Computed values

* the gas-phase dissociative electron attachment e⁻ + GeCl3(OH) → GeCl3⁻ + OH: CCSD(T)//ωB97X-D3(BJ) (remark: not checked against measurements) 0 K thermochemical threshold energy 0.43 eV